{"compound": "Co2TeO6", "space_group": "R-3", "method": "r2SCAN+U+rVV10", "bulk modulus B [GPa]": 85}
{"compound": "tetragonal TiAg2Al5", "space_group": "P4/mmm", "method": "r2SCAN", "formation energy per atom [eV/atom]": -0.23}